| crystal | case | method | remark | result |
|---|---|---|---|---|
| aqueous cleavage of the Hf-N bond of Hf(NH2)3-NHHf(NH2)3 (a cluster model of a nitrogen-rich nitride of Hf) by HF with H3O⁺ | 1 M pre-complexed etchant, +3 explicit H2O, new metal-ligand bond forms first | LC-ωPBE-D3(BJ)/SMD//B3LYP-D4 | this method missed its lab check; the metal has fewer neighbors than in many solids, so may react far more easily than its film; the metal may hold too few waters; ωB97M-V's barriers on metals are below measured ones; forms with a further bridge, which can be much lower, were left out | Gibbs free energy of activation ΔG‡ at 25 °C for the greatest climb from the reactants or any previously reached minimum 46.6 kJ mol⁻¹; log10 of the per-bond transition state theory rate in s⁻¹ at 25 °C with 1 M preformed etchant complex 4.6 |
| aqueous cleavage of the Si-Si bond of SiH-Si under the dimer of a nine-atom cage cut from Si(100) and capped with H (a cluster model of silicon) by water | alternative associative route rather than the lowest found, in neat water with 3 additional explicit waters | LC-ωPBE-D3(BJ)/SMD//B3LYP-D4 | this method missed its lab check; the vibrations don't confirm a saddle | Gibbs free energy of activation ΔG‡ at 25 °C for the greatest climb from the reactants or any previously reached minimum 141.1 kJ mol⁻¹ |
| the aqueous cleavage of the Si-O bond of Si(OH)2F-OSiH3 (a cluster model of SiO2) by H3PO4 with H3O⁺ | 3 further explicit waters, etchant at 1 mol/L, its parts already together, an alternative to the lowest path found, associative path | LC-ωPBE-D3(BJ)/SMD//B3LYP-D4 | this method missed its lab check | Gibbs free energy of activation ΔG‡ at 25 °C for the greatest climb from the reactants or any previously reached minimum 63.5 kJ mol⁻¹ |
| Si(CH3)2(NH2)–NHSiH3 + H2O (aqueous Si–N cleavage assisted by H3PO4, SiCN cluster model) | 1 M etchant, 3 more waters treated explicitly, associative channel, distinct from the lowest-lying path found | LC-ωPBE-D3(BJ)/SMD//B3LYP-D4 | this method missed its lab check; ωB97M-V's Si-N barriers are far below those from measured etch rates | Gibbs free energy of activation ΔG‡ at 25 °C for the greatest climb from the reactants or any previously reached minimum 43.7 kJ mol⁻¹ |
| the aqueous cleavage of the Si-C bond of SiF3-CH3 (a cluster model of a low-k organosilicate) by water (helped by NH3) | 3 further explicit waters, etchant at 1 mol/L, an alternative to the lowest path found, associative path | LC-ωPBE-D3(BJ)/SMD//B3LYP-D4 | this method missed its lab check | Gibbs free energy of activation ΔG‡ at 25 °C for the greatest climb from the reactants or any previously reached minimum 141.2 kJ mol⁻¹ |
| Si–N scission reaction between F⁻ and a water-solvated silicon nitride cluster (Si(NH2)(OH)2-NH2) | associative attack at 1 molar etchant, with 3 more water molecules included explicitly | LC-ωPBE-D3(BJ)/SMD//B3LYP-D4 | this method missed its lab check; ωB97M-V's Si-N barriers are far below those from measured etch rates | Gibbs free energy of activation ΔG‡ at 25 °C for the greatest climb from the reactants or any previously reached minimum 65.8 kJ mol⁻¹; log10 k (Eyring, per bond, k in s⁻¹, 25 °C, 1 M etchant) 1.3 |
| Y–O bond cleavage in Y(OH)F(H2O)-OY(OH)2(H2O) (a cluster model of Y2O3) by HF in aqueous solution | explicit solvation by 3 extra H2O, etchant conc. 1 M, alternate mechanism to the lowest found, via initial addition of the new ligand to the metal | ωB97M-V/SMD//B3LYP-D4 | this method missed its lab check; the metal has fewer neighbors than in many solids, so may react far more easily than its film; the metal may hold too few waters; ωB97M-V's barriers on metals are below measured ones; forms with a further bridge, which can be much lower, were left out | Gibbs free energy of activation ΔG‡ at 25 °C for the greatest climb from the reactants or any previously reached minimum 59.9 kJ mol⁻¹ |
| acid-hydrolytic rupture of the Si–N linkage of Si(NH2)F2-NH2 (a molecular model of silicon nitride) by H3O⁺ in aqueous media | 3 additional H2O treated explicitly, etchant at 1 mol dm⁻³, associative route as a second alternative to the lowest found | PBE0-D3(BJ)/SMD//B3LYP-D4 | this method missed its lab check; ωB97M-V's Si-N barriers are far below those from measured etch rates | Gibbs free energy of activation ΔG‡ at 25 °C for the greatest climb from the reactants or any previously reached minimum 66.8 kJ mol⁻¹ |
| aqueous cleavage of the Si-O bond of Si(OH)-O at a corner of the prism Si6O9, on the edge between its two triangles, whose other corners bear H (a cluster model of SiO2) by H3PO4 | associative attack at 1 molar etchant, with 3 more water molecules included explicitly | ωB97M-V/SMD//B3LYP-D4 | this method missed its lab check | Gibbs free energy of activation ΔG‡ at 25 °C for the greatest climb from the reactants or any previously reached minimum 86.8 kJ mol⁻¹; log10 k (Eyring, per bond, k in s⁻¹, 25 °C, 1 M etchant) -2.4; per-bond log_10(k_TST/L mol⁻¹ s⁻¹) at 25 °C in the dilute limit -2.4 |
| aqueous cleavage of the Al-O bond of Al(OH)2(H2O)-OSi(OH)3 (a cluster model of a silicate of Al) by HO2⁻ (keeping its O-O bond) | 3 additional explicit waters, etchant concentration 1 mol/L, via initial coordination of the entering group to the metal | ωB97M-V/C-PCM//B3LYP-D4 | this method missed its lab check; the metal has fewer neighbors than in many solids, so may react far more easily than its film; the metal may hold too few waters; ωB97M-V's barriers on metals are below measured ones; forms with a further bridge, which can be much lower, were left out | Gibbs free energy of activation ΔG‡ at 25 °C for the greatest climb from the reactants or any previously reached minimum 68.7 kJ mol⁻¹; log10 k (Eyring, per bond, k in s⁻¹, 25 °C, 1 M etchant) 0.8 |
| the aqueous cleavage of the In-Sb bond of InCl2(H2O)-SbH2 (a cluster model of InSb) by acid hydrolysis with H3O⁺ | 3 further explicit waters, etchant at 1 mol/L, hydrolysis | LC-ωPBE-D3(BJ)/SMD//B3LYP-D4 | this method missed its lab check; the metal has fewer neighbors than in many solids, so may react far more easily than its film; the metal may hold too few waters; ωB97M-V's barriers on metals are below measured ones | Gibbs free energy of activation ΔG‡ at 25 °C for the greatest climb from the reactants or any previously reached minimum 90.2 kJ mol⁻¹; log10 k (Eyring, per bond, k in s⁻¹, 25 °C, 1 M etchant) -3.0 |
| Ge-Ge scission by H2O(l) (Ge model cluster: Ge(GeH3)(OH)2-GeH3) | 3 additional explicit water molecules, pure water, associative mechanism | LC-ωPBE-D3(BJ)/SMD//B3LYP-D4 | this method missed its lab check; ωB97M-V's barriers for Ge and SiGe are far above those from measured etch rates | Gibbs free energy of activation ΔG‡ at 25 °C for the greatest climb from the reactants or any previously reached minimum 149.9 kJ mol⁻¹; log10 of the pseudo-first-order Eyring rate constant per bond in s⁻¹ at 25 °C in pure water -13.5 |